First-principles data

BiGa2Al3As6 (P3m1, No. 156) by GFN1-xTB (tight binding) (remark: without LO-TO splitting) -> top zone-centre optical mode 336 1/cm